Simulation summary

Compound & Symmetry & System & Theory & Shortest Cl-Al distance [Å] & Shortest Cl-Nb distance [Å] & Distance of Cl from the nearest ideal Al site (a vacated one) [Å] & Length of Cl's hop [Å] \\
\hline
niobium trialuminide & I4/mmm, no. 139 & Cl interstitial migration, highest saddle point for 3D diffusion, Cl coordinated by 3 Al and 2 Nb, host Al displaced from lattice sites & r2SCAN meta-GGA & 2.07 & 2.34 & 1.07 & 1.58 \\